First-principles data

Calculations on SnAg2Cu3 [Amm2, No. 38] with DFT-PBEsol yield a density of states within about 0.2 eV of the Fermi level of 0.298 states/eV per atom.